Relaxed structures from a DFT study of C on O's site in Al2O3 (R-3c)

They can include metastable forms and reference structures, such as a clean host or a free molecule. Learned potentials proposed many of the starting structures, and made any amorphous part.

A periodic cell (Al76CO113, charge +5, net moment 1 μB), relaxed in HSE06:
190
Lattice="4.7596 10.9917 -4.3321 7.1393 -9.6178 -4.3321 -11.8989 -1.374 -4.3321" pbc="T T T"
O 0.54 -0.764 -12.209
Al -0.008 0.045 -10.695
Al 2.478 1.408 -10.53
Al -2.482 1.484 -10.45
Al -0.082 -2.879 -10.442
O -3.131 -5.418 -9.751
O -3.104 -2.874 -9.764
O 1.607 -2.79 -9.795
O 4.017 -1.239 -9.768
O -3.259 -0.007 -9.774
O 6.215 -0.003 -9.751
O 1.625 2.836 -9.773
O -0.941 4.118 -9.767
O -3.116 5.408 -9.75
O -0.971 -4.195 -9.709
O -0.71 -1.297 -9.724
O 1.476 0.051 -9.719
O -0.798 1.283 -9.714
O 4.069 1.269 -9.742
O -3.151 2.929 -9.719
Al -4.762 -5.495 -8.903
Al 0.001 -5.529 -8.862
Al -2.403 -1.397 -8.878
Al 2.399 -1.378 -8.886
Al 7.052 -1.402 -8.918
Al -4.79 2.774 -8.866
Al -0.006 2.79 -8.881
Al 4.771 2.756 -8.883
Al -2.36 6.87 -8.922
C 11.371 1.071 -8.625
Al -4.653 8.304 -8.561
Al -4.74 -8.172 -8.371
Al -2.389 -4.144 -8.391
Al 2.377 -4.141 -8.403
Al 9.322 -0.202 -8.398
Al -4.761 0.013 -8.4
Al 4.756 0.007 -8.409
Al -2.401 4.148 -8.399
Al 2.387 4.134 -8.412
Al 0.003 0.002 -8.203
O 10.344 1.237 -7.711
O -6.403 -8.47 -7.585
O -1.709 -8.382 -7.601
O 0.726 -6.767 -7.562
O -4.024 -6.75 -7.572
O -6.208 -5.524 -7.609
O -1.458 -5.509 -7.558
O 3.317 -5.515 -7.58
O 5.501 -4.263 -7.581
O -4.035 -4.244 -7.584
O 0.725 -4.239 -7.579
O -6.395 -2.641 -7.603
O -1.65 -2.64 -7.586
O 3.098 -2.644 -7.595
O 7.867 -2.617 -7.608
O -3.829 -1.368 -7.587
O 0.929 -1.385 -7.556
O 5.66 -1.392 -7.59
O 10.485 -1.376 -7.579
O -6.396 -0.101 -7.588
O -1.664 -0.108 -7.556
O 3.104 -0.111 -7.587
O 7.799 -0.123 -7.559
O -4.026 1.504 -7.58
O 0.729 1.51 -7.561
O 5.486 1.492 -7.571
O -6.217 2.766 -7.56
O -1.464 2.764 -7.582
O 3.303 2.758 -7.587
O -4.049 4.041 -7.559
O 0.724 4.022 -7.591
O 5.491 4.015 -7.564
O -1.672 5.629 -7.586
O 3.11 5.629 -7.59
O -6.425 5.699 -7.553
O -3.882 6.931 -7.601
O 0.925 6.889 -7.592
O -1.67 8.145 -7.602
O -4.105 9.776 -7.607
O 8.086 2.718 -7.54
Al -4.752 -2.752 -6.754
Al 4.749 -2.771 -6.751
Al -0.01 5.509 -6.762
Al -2.378 -6.863 -6.722
Al 2.376 -6.878 -6.739
Al -7.148 -6.832 -6.729
Al -0.003 -2.772 -6.728
Al 9.475 -2.789 -6.722
Al -7.114 1.376 -6.739
Al -2.395 1.4 -6.724
Al 2.403 1.389 -6.744
Al 7.101 1.363 -6.702
Al -4.752 5.536 -6.73
Al 4.757 5.496 -6.746
Al -2.372 9.615 -6.742
Al 2.347 -9.613 -6.261
Al 4.751 -5.512 -6.267
Al -7.083 -1.368 -6.303
Al -9.478 2.756 -6.258
Al -2.399 6.892 -6.274
Al 2.358 6.858 -6.295
Al 7.138 6.874 -6.254
Al -4.759 -5.489 -6.248
Al -0.003 -5.504 -6.233
Al -2.394 -1.375 -6.245
Al 2.396 -1.385 -6.247
Al 7.116 -1.39 -6.245
Al -4.755 2.78 -6.23
Al 0.004 2.774 -6.249
Al 4.766 2.756 -6.247
O -8.025 -2.746 -5.462
O -10.136 -1.442 -5.546
O 4.056 -9.773 -5.397
O 1.672 -8.133 -5.386
O -0.928 -6.887 -5.411
O 3.852 -6.889 -5.407
O 6.41 -5.744 -5.411
O -3.113 -5.621 -5.412
O 1.658 -5.615 -5.407
O -5.483 -4.009 -5.425
O -0.73 -4.008 -5.399
O 4.039 -4.03 -5.423
O 1.459 -2.755 -5.413
O 6.22 -2.78 -5.431
O -3.295 -2.748 -5.413
O -5.47 -1.482 -5.431
O -0.733 -1.49 -5.423
O 4.042 -1.501 -5.425
O -7.803 0.113 -5.438
O -3.094 0.118 -5.391
O 1.661 0.125 -5.433
O 6.423 0.114 -5.411
O -10.506 1.311 -5.41
O -5.666 1.397 -5.405
O -0.923 1.386 -5.421
O 3.847 1.385 -5.425
O -7.872 2.616 -5.388
O -3.101 2.649 -5.396
O 6.428 2.647 -5.405
O 1.659 2.653 -5.412
O -0.734 4.24 -5.41
O 4.036 4.238 -5.41
O -5.507 4.269 -5.404
O -3.327 5.528 -5.417
O 1.448 5.509 -5.435
O 6.196 5.532 -5.38
O 3.997 6.734 -5.427
O -0.749 6.756 -5.436
O 1.655 8.358 -5.429
O 6.383 8.402 -5.375
O 3.996 9.705 -5.244
O 6.612 -8.714 -5.002
Al -9.403 0.026 -4.679
Al 0.003 0.002 -4.7
Al -2.391 -4.13 -4.594
Al 2.39 -4.123 -4.581
Al -4.762 0.009 -4.587
Al 4.771 -0.003 -4.598
Al -2.389 4.149 -4.591
Al 2.384 4.146 -4.599
Al 4.775 8.062 -4.594
Al 4.595 -8.248 -4.527
Al 2.346 -6.844 -4.079
Al 0.008 -2.764 -4.102
Al 4.776 -2.755 -4.111
Al -4.774 -2.747 -4.118
Al -7.114 1.38 -4.086
Al -2.38 1.378 -4.087
Al 2.424 1.403 -4.124
Al -0.006 5.522 -4.13
Al 4.749 5.453 -4.084
O 3.125 -2.878 -3.255
O -4.07 -1.254 -3.263
O 0.785 -1.263 -3.302
O 3.337 0.015 -3.298
O 0.73 1.331 -3.278
O 0.965 4.193 -3.274
O 3.113 -5.396 -3.241
O 0.93 -4.112 -3.226
O -1.619 -2.804 -3.191
O -6.231 0.006 -3.244
O -1.411 0.002 -3.202
O -4.02 1.249 -3.224
O -1.619 2.808 -3.195
O 3.108 2.871 -3.226
O 3.124 5.397 -3.241
Al 2.468 -1.372 -2.498
Al -2.467 -1.344 -2.499
Al 0.068 2.885 -2.545
Al 0.188 0.01 -2.184

A periodic cell (Al76CO113, charge +6), relaxed in HSE06:
190
Lattice="4.7596 10.9917 -4.3321 7.1393 -9.6178 -4.3321 -11.8989 -1.374 -4.3321" pbc="T T T"
Al 0.016 0.01 -11.083
Al 0.018 -2.761 -10.589
Al -2.377 1.4 -10.578
Al 2.372 1.378 -10.578
O -0.92 -4.132 -9.753
O -3.111 -2.87 -9.766
O 1.66 -2.873 -9.754
O -0.717 -1.254 -9.774
O -3.306 0.008 -9.753
O 1.464 0.003 -9.752
O 6.267 -0.007 -9.799
O -0.931 4.137 -9.767
O -3.121 5.381 -9.771
O -3.113 -5.38 -9.74
O 4.042 -1.256 -9.735
O -0.723 1.275 -9.747
O 4.04 1.27 -9.731
O -3.111 2.865 -9.737
O 1.648 2.859 -9.736
Al -2.376 -1.379 -9.075
Al -4.771 -5.511 -8.937
Al 0.015 -5.489 -8.923
Al 2.387 -1.382 -8.925
Al 7.127 -1.384 -8.899
Al -4.769 2.768 -8.927
Al -0.005 2.767 -8.928
Al 4.721 2.768 -8.854
Al -2.487 6.838 -8.917
Al -2.365 -4.151 -8.451
Al 0.049 0.033 -8.463
Al -2.383 4.146 -8.462
Al -4.755 -8.241 -8.415
Al 2.405 -4.13 -8.448
Al -4.754 0 -8.417
Al 4.746 0.008 -8.389
Al 2.363 4.038 -8.406
Al -4.774 8.251 -8.41
Al 9.53 -0.002 -8.236
O -3.84 -9.613 -7.582
O -1.674 -8.351 -7.555
O -6.414 -8.343 -7.585
O 0.725 -6.773 -7.571
O -4.033 -6.738 -7.594
O -6.208 -5.469 -7.59
O 3.314 -5.524 -7.61
O 0.751 -4.271 -7.589
O 5.488 -4.24 -7.594
O -1.558 -2.662 -7.645
O -6.461 -2.626 -7.591
O 3.125 -2.637 -7.61
O 7.883 -2.631 -7.619
O 0.939 -1.358 -7.61
O 5.696 -1.369 -7.598
O 10.444 -1.391 -7.573
O 3.11 -0.102 -7.577
O 7.862 -0.114 -7.574
O -1.635 -0.04 -7.619
O 0.723 1.499 -7.56
O 5.494 1.493 -7.579
O 10.244 1.504 -7.565
O -6.201 2.735 -7.589
O -1.42 2.82 -7.604
O 8.053 2.767 -7.57
O -4.014 3.987 -7.582
O 0.743 4.023 -7.573
O 5.469 4.026 -7.553
O -6.419 5.599 -7.596
O -1.632 5.643 -7.623
O -3.854 6.856 -7.587
O 1.024 6.907 -7.619
O -6.419 8.128 -7.588
O -4.043 9.734 -7.571
O -1.45 -5.486 -7.548
O -3.983 -4.182 -7.527
O -3.773 -1.408 -7.533
O -6.388 -0.134 -7.533
O -3.999 1.428 -7.519
O 3.3 2.748 -7.549
O 3.102 5.683 -7.532
O -1.728 8.132 -7.544
Al -4.862 -2.743 -6.891
Al -2.315 1.515 -6.859
Al -7.141 -6.861 -6.76
Al 0.114 -2.772 -6.848
Al 4.768 -2.752 -6.765
Al -7.153 1.38 -6.752
Al -4.77 5.48 -6.753
Al -2.396 -6.872 -6.743
Al 2.37 -6.823 -6.728
Al 9.52 -2.773 -6.742
Al 2.383 1.367 -6.719
Al 7.126 1.395 -6.727
Al -0.042 5.434 -6.71
Al 4.779 5.514 -6.72
Al -2.439 9.615 -6.692
Al -2.116 -1.376 -6.577
Al -4.781 -5.517 -6.306
Al 0.001 -5.517 -6.256
Al 4.774 -5.497 -6.258
Al -7.19 -1.364 -6.265
Al 2.435 -1.35 -6.296
Al 7.126 -1.377 -6.261
Al -4.761 2.758 -6.28
Al 7.129 6.881 -6.273
Al -9.532 2.742 -6.24
Al 0.029 2.735 -6.249
Al 4.759 2.765 -6.221
Al -2.404 6.857 -6.237
Al 2.252 -9.485 -6.094
Al 2.314 6.74 -6.076
O 1.539 -2.784 -5.505
O -0.706 6.753 -5.457
O 4.003 6.824 -5.467
O 1.701 8.377 -5.494
O 3.932 -9.673 -5.356
O 6.391 -8.146 -5.419
O 1.592 -8.048 -5.379
O 3.817 -6.876 -5.442
O -0.954 -6.838 -5.369
O -3.15 -5.642 -5.435
O 1.646 -5.589 -5.42
O 6.41 -5.621 -5.414
O -5.442 -3.984 -5.442
O 4.06 -4.017 -5.434
O -8.054 -2.748 -5.415
O 6.232 -2.745 -5.417
O -10.23 -1.49 -5.418
O -0.664 -1.492 -5.439
O 4.051 -1.485 -5.433
O -7.847 0.114 -5.376
O 1.664 0.096 -5.412
O 6.428 0.111 -5.388
O -1.011 1.303 -5.416
O -10.445 1.358 -5.409
O -5.722 1.424 -5.431
O 3.842 1.383 -5.398
O -3.118 2.508 -5.396
O -7.886 2.645 -5.405
O 1.64 2.611 -5.389
O 6.415 2.637 -5.39
O -5.479 4.224 -5.427
O -0.751 4.197 -5.421
O 4.015 4.261 -5.403
O 1.407 5.424 -5.385
O -3.293 5.465 -5.435
O 6.2 5.52 -5.42
O 6.414 8.364 -5.427
O 3.858 9.644 -5.398
O -0.747 -3.97 -5.333
O -5.411 -1.526 -5.325
O -2.932 -2.538 -5.192
O -3.106 -0.368 -5.196
Al -2.338 -4.38 -4.583
Al 2.455 -4.165 -4.596
C -3.217 -1.462 -4.574
Al -9.53 -0.008 -4.558
Al 0.035 0.005 -4.585
Al 4.752 0.007 -4.59
Al -2.383 4.115 -4.576
Al 4.786 8.238 -4.558
Al 4.755 -8.186 -4.535
Al -5.053 0.117 -4.538
Al 2.382 4.077 -4.532
Al 0.273 -2.734 -4.259
Al 2.355 -6.856 -4.059
Al 4.747 -2.75 -4.128
Al -7.242 1.44 -4.079
Al 2.383 1.362 -4.08
Al -0.007 5.472 -4.058
Al 4.76 5.476 -4.07
Al -4.986 -2.993 -4.029
Al -2.343 1.442 -3.998
O -3.734 -1.522 -3.405
O 3.105 -5.377 -3.258
O 0.912 -4.098 -3.268
O 3.099 -2.861 -3.276
O 0.701 -1.291 -3.264
O -4.053 1.132 -3.267
O 0.696 1.236 -3.256
O 3.104 5.378 -3.257
O -1.514 -0.056 -3.228
O -6.224 -0.013 -3.197
O 3.291 -0.001 -3.239
O 3.104 2.845 -3.234
O -1.635 2.87 -3.232
O 0.923 4.109 -3.229
Al 2.388 -1.388 -2.402
Al 0.014 2.75 -2.381
Al -2.347 -1.151 -2.072
Al 0.059 0.032 -1.904

A periodic cell (Al76CO113, charge +4), relaxed in HSE06:
190
Lattice="4.7596 10.9917 -4.3321 7.1393 -9.6178 -4.3321 -11.8989 -1.374 -4.3321" pbc="T T T"
Al 0.008 0.008 -11.078
Al 0.007 -2.752 -10.589
Al -2.381 1.385 -10.589
Al 2.374 1.374 -10.584
O -3.111 -2.86 -9.752
O 1.653 -2.875 -9.755
O 1.456 0.001 -9.751
O 6.238 0.001 -9.78
O -0.93 4.13 -9.769
O -3.122 5.376 -9.77
O -3.108 -5.373 -9.738
O -0.922 -4.119 -9.743
O -0.729 -1.259 -9.746
O 4.035 -1.261 -9.749
O -3.302 0.002 -9.745
O -0.734 1.264 -9.739
O 4.032 1.267 -9.739
O -3.114 2.858 -9.744
O 1.651 2.863 -9.745
Al -2.383 -1.375 -8.986
Al -4.769 -5.502 -8.935
Al 0.009 -5.495 -8.913
Al 2.384 -1.382 -8.928
Al 7.134 -1.374 -8.919
Al -4.766 2.763 -8.921
Al 0 2.762 -8.927
Al 4.738 2.758 -8.879
Al -2.464 6.844 -8.917
Al -2.386 4.14 -8.46
Al -4.753 -8.237 -8.416
Al -2.378 -4.134 -8.435
Al 2.396 -4.131 -8.442
Al -4.758 0.001 -8.422
Al 0.026 0.018 -8.443
Al 4.754 0.008 -8.412
Al 2.369 4.072 -8.42
Al -4.772 8.248 -8.417
Al 9.526 0.001 -8.346
O -3.836 -9.609 -7.573
O -1.655 -8.351 -7.568
O -6.414 -8.349 -7.581
O 0.728 -6.766 -7.574
O -4.031 -6.735 -7.593
O -6.214 -5.48 -7.597
O -1.454 -5.483 -7.556
O 3.31 -5.52 -7.607
O 0.736 -4.252 -7.584
O 5.487 -4.233 -7.597
O -6.463 -2.64 -7.624
O -1.623 -2.646 -7.581
O 3.12 -2.637 -7.613
O 7.885 -2.627 -7.616
O 0.932 -1.365 -7.604
O 5.695 -1.368 -7.601
O 10.44 -1.377 -7.586
O -6.405 -0.126 -7.577
O -1.658 -0.08 -7.56
O 3.109 -0.104 -7.588
O 7.87 -0.111 -7.597
O 0.724 1.497 -7.573
O 5.49 1.494 -7.581
O 10.249 1.491 -7.583
O -6.199 2.728 -7.585
O 8.061 2.749 -7.586
O -1.423 2.809 -7.611
O 3.301 2.759 -7.565
O -4.019 3.981 -7.582
O 0.744 4.023 -7.579
O 5.475 4.029 -7.569
O -6.423 5.597 -7.595
O -1.651 5.622 -7.612
O 3.097 5.714 -7.557
O -3.863 6.849 -7.591
O 0.968 6.874 -7.578
O -6.42 8.129 -7.585
O -1.729 8.113 -7.577
O -4.042 9.731 -7.577
O -4.004 -4.177 -7.523
O -3.803 -1.389 -7.524
O -3.995 1.431 -7.527
Al -7.142 -6.867 -6.76
Al -2.385 -6.875 -6.752
Al 0.062 -2.754 -6.821
Al -4.878 -2.723 -6.848
Al 4.766 -2.746 -6.77
Al -2.306 1.497 -6.845
Al -4.772 5.472 -6.75
Al 2.38 -6.858 -6.742
Al 9.523 -2.755 -6.74
Al -7.142 1.365 -6.745
Al 2.385 1.373 -6.732
Al 7.133 1.382 -6.738
Al -0.04 5.458 -6.729
Al 4.77 5.521 -6.732
Al -2.421 9.613 -6.717
Al -2.239 -1.385 -6.41
Al -4.783 -5.511 -6.301
Al 0.005 -5.507 -6.255
Al 4.773 -5.499 -6.265
Al -7.189 -1.368 -6.277
Al 2.419 -1.352 -6.297
Al 7.136 -1.375 -6.272
Al -4.762 2.727 -6.262
Al 0.032 2.745 -6.252
Al -2.404 6.855 -6.252
Al 7.131 6.88 -6.273
Al 2.314 -9.542 -6.168
Al -9.514 2.749 -6.24
Al 4.764 2.765 -6.24
Al 2.297 6.755 -6.105
O 1.532 -2.781 -5.493
O -5.504 -1.54 -5.451
O 3.997 6.816 -5.471
O 1.701 8.376 -5.503
O 4.004 -9.719 -5.418
O 1.621 -8.095 -5.394
O 6.426 -8.112 -5.388
O 3.83 -6.876 -5.433
O -0.943 -6.841 -5.382
O -3.142 -5.632 -5.435
O 1.651 -5.603 -5.422
O 6.413 -5.607 -5.419
O -5.477 -4.011 -5.436
O 4.054 -4.018 -5.437
O -8.07 -2.757 -5.428
O 6.231 -2.745 -5.428
O -10.229 -1.483 -5.413
O -0.662 -1.494 -5.418
O 4.043 -1.487 -5.446
O -7.862 0.114 -5.404
O 1.662 0.106 -5.42
O 6.428 0.111 -5.408
O -0.975 1.337 -5.431
O -10.431 1.379 -5.404
O -5.68 1.355 -5.418
O 3.843 1.383 -5.415
O -3.111 2.509 -5.404
O -7.861 2.637 -5.409
O 1.653 2.625 -5.405
O 6.419 2.641 -5.403
O -5.482 4.214 -5.423
O -0.747 4.208 -5.426
O 4.018 4.263 -5.415
O 1.415 5.43 -5.382
O -3.299 5.464 -5.434
O 6.199 5.517 -5.42
O -0.718 6.754 -5.445
O 6.409 8.359 -5.427
O 3.878 9.63 -5.432
O -0.744 -3.97 -5.344
O -3.101 -2.611 -5.078
O -3.03 -0.394 -4.995
Al 4.768 -8.211 -4.557
Al -2.383 -4.3 -4.601
Al 2.442 -4.164 -4.597
Al -9.518 0.004 -4.562
Al 0.03 0.032 -4.563
Al 4.756 0.002 -4.6
Al -2.381 4.109 -4.576
Al 4.777 8.239 -4.567
Al -4.939 -0.022 -4.549
Al 2.384 4.088 -4.536
Al 0.245 -2.716 -4.252
Al 2.366 -6.871 -4.08
Al -4.947 -2.926 -4.085
Al 4.746 -2.754 -4.134
C -2.951 -1.55 -4.116
Al -7.179 1.399 -4.083
Al 2.402 1.373 -4.09
Al -0.008 5.481 -4.07
Al 4.762 5.476 -4.075
Al -2.347 1.412 -4.013
O -4.156 -1.422 -3.378
O 3.101 -5.384 -3.26
O 0.908 -4.093 -3.27
O 3.099 -2.866 -3.277
O 0.719 -1.278 -3.265
O 3.295 -0.005 -3.253
O 3.112 5.387 -3.251
O -6.237 -0.008 -3.229
O -1.377 0.13 -3.15
O -4.044 1.183 -3.242
O 0.764 1.277 -3.248
O -1.635 2.882 -3.245
O 3.119 2.861 -3.245
O 0.929 4.123 -3.232
Al 2.387 -1.385 -2.406
Al 0.021 2.763 -2.39
Al -2.265 -1.205 -2.247
Al 0.064 0.067 -1.902

A periodic cell (Al76CO113, charge +5, net moment 1 μB), relaxed in HSE06:
190
Lattice="4.7596 10.9917 -4.3321 7.1393 -9.6178 -4.3321 -11.8989 -1.374 -4.3321" pbc="T T T"
Al 0.042 -0.095 -11.163
Al -0.001 -2.758 -10.6
Al -2.441 1.387 -10.61
Al 2.378 1.373 -10.597
O -3.111 -5.385 -9.755
O -0.924 -4.114 -9.763
O -0.72 -1.224 -9.767
O 1.402 0.034 -9.763
O 4.024 1.26 -9.751
O -3.15 2.903 -9.803
O 1.653 2.867 -9.755
O -0.918 4.141 -9.751
O -3.093 -2.857 -9.745
O 1.638 -2.858 -9.735
O 4.02 -1.261 -9.748
O -3.303 0.009 -9.745
O 6.211 0.007 -9.737
O -3.047 5.398 -9.738
O -0.85 1.403 -9.574
Al -0.002 -5.497 -9.048
Al -4.755 -5.508 -8.923
Al -2.379 -1.362 -8.928
Al 2.384 -1.362 -8.924
Al 7.133 -1.374 -8.896
Al -4.77 2.735 -8.91
Al 4.742 2.733 -8.915
Al 0.06 2.852 -8.883
Al -2.346 6.893 -8.874
Al -4.779 -8.247 -8.434
Al -2.404 -4.123 -8.449
Al 2.382 -4.122 -8.433
Al -4.756 -0.011 -8.417
Al 0.014 0.027 -8.411
Al 4.763 0.001 -8.425
Al 9.515 0.004 -8.407
Al -2.394 4.146 -8.448
Al 2.391 4.106 -8.436
Al -4.729 8.248 -8.414
O -1.49 2.695 -7.658
O -1.665 -8.364 -7.595
O -6.451 -8.346 -7.597
O -4.066 -6.761 -7.585
O 0.784 -6.781 -7.606
O -6.236 -5.485 -7.588
O -1.497 -5.54 -7.639
O 0.702 -4.254 -7.555
O -4.035 -4.24 -7.579
O 5.474 -4.249 -7.6
O -1.617 -2.687 -7.552
O -6.398 -2.625 -7.563
O 3.091 -2.638 -7.556
O 7.864 -2.63 -7.58
O -3.814 -1.39 -7.581
O 5.681 -1.367 -7.581
O 10.452 -1.376 -7.593
O 0.958 -1.332 -7.601
O -6.403 -0.115 -7.58
O -1.632 -0.138 -7.584
O 3.114 -0.103 -7.586
O 7.873 -0.112 -7.575
O -4.027 1.482 -7.595
O 0.74 1.512 -7.577
O 5.496 1.501 -7.595
O 10.264 1.507 -7.551
O -6.206 2.746 -7.587
O 8.059 2.725 -7.576
O 3.313 2.755 -7.584
O -4.035 4.012 -7.613
O 0.732 4.018 -7.576
O 5.472 4.032 -7.564
O -6.407 5.598 -7.589
O -1.653 5.597 -7.571
O 3.094 5.582 -7.555
O -3.839 6.86 -7.592
O -6.383 8.085 -7.614
O -1.659 8.134 -7.569
O -4.047 9.735 -7.573
O -3.89 -9.617 -7.544
O 3.244 -5.499 -7.535
O 0.908 6.88 -7.541
Al 2.464 -6.996 -6.858
Al 0.063 -2.67 -6.88
Al -2.443 -6.909 -6.766
Al 4.78 -2.74 -6.768
Al 9.508 -2.746 -6.751
Al -7.136 1.362 -6.75
Al -7.11 -6.859 -6.747
Al -4.747 -2.751 -6.73
Al -2.403 1.327 -6.741
Al 7.128 1.341 -6.724
Al 2.392 1.383 -6.739
Al -4.751 5.493 -6.745
Al -0.019 5.491 -6.714
Al -2.389 9.621 -6.733
Al 4.637 5.346 -6.588
Al -0.106 -5.664 -6.528
Al 2.367 -9.647 -6.253
Al -4.763 -5.474 -6.265
Al 4.77 -5.497 -6.285
Al -2.39 -1.397 -6.276
Al 7.15 -1.373 -6.254
Al 2.426 -1.326 -6.268
Al -4.752 2.733 -6.273
Al -7.126 -1.372 -6.249
Al -9.532 2.734 -6.247
Al 0.053 2.737 -6.234
Al 4.764 2.689 -6.243
Al -2.383 6.867 -6.239
Al 2.347 6.873 -6.196
Al 7.252 6.866 -6.109
O -0.927 -6.892 -5.458
O -0.709 -1.513 -5.455
O 6.19 5.524 -5.472
O 4.041 6.743 -5.461
O 6.377 8.312 -5.486
O 4.022 -9.708 -5.41
O 6.379 -8.123 -5.422
O 1.642 -8.02 -5.425
O 3.729 -6.789 -5.395
O -3.103 -5.607 -5.408
O 6.395 -5.613 -5.422
O -5.471 -4.001 -5.399
O 4.081 -4.001 -5.445
O -8.067 -2.758 -5.409
O -3.272 -2.769 -5.402
O 1.43 -2.743 -5.371
O 6.23 -2.745 -5.419
O -10.254 -1.493 -5.396
O -5.474 -1.494 -5.409
O 4.035 -1.499 -5.39
O -7.862 0.102 -5.409
O -3.09 0.094 -5.43
O 1.654 0.113 -5.417
O 6.415 0.109 -5.41
O -10.46 1.363 -5.405
O -5.671 1.366 -5.416
O -0.922 1.384 -5.442
O 3.837 1.354 -5.414
O -7.862 2.62 -5.43
O -3.103 2.63 -5.432
O 1.67 2.629 -5.405
O 6.411 2.633 -5.424
O -5.48 4.233 -5.432
O -0.734 4.203 -5.447
O 4.026 4.178 -5.361
O -3.313 5.488 -5.407
O 1.452 5.485 -5.4
O -0.733 6.748 -5.404
O 1.653 8.37 -5.409
O 3.834 9.624 -5.419
O -0.69 -4.274 -5.279
O 1.193 -5.276 -5.112
Al 4.747 -8.231 -4.585
Al 2.591 -3.946 -4.575
Al -9.517 0.001 -4.582
Al -4.747 -0.016 -4.59
Al 4.769 0.008 -4.56
Al 0.026 0.092 -4.584
Al -2.369 4.115 -4.599
Al 4.753 8.233 -4.585
C 0.32 -4.545 -4.483
Al -2.52 -4.144 -4.477
Al 2.36 4.108 -4.539
Al -4.783 -2.726 -4.074
Al 4.85 -2.698 -4.095
Al -0.087 -2.462 -4.069
Al -7.142 1.335 -4.116
Al -2.354 1.355 -4.118
Al 2.4 1.378 -4.075
Al 0 5.503 -4.077
Al 2.385 -6.929 -3.992
Al 4.752 5.488 -4.021
O 2.976 -5.294 -3.278
O -1.634 -2.868 -3.265
O -1.434 -0.024 -3.278
O -3.985 1.198 -3.274
O 0.726 1.276 -3.251
O 3.065 -2.861 -3.225
O -4.027 -1.273 -3.24
O 0.761 -1.214 -3.222
O -6.205 0.006 -3.233
O 3.311 0.001 -3.239
O -1.681 2.85 -3.249
O 3.103 2.857 -3.232
O 0.911 4.12 -3.247
O 3.103 5.386 -3.245
Al -2.393 -1.358 -2.388
Al 2.4 -1.338 -2.375
Al -0.009 2.757 -2.411
Al -0.006 0.023 -1.908
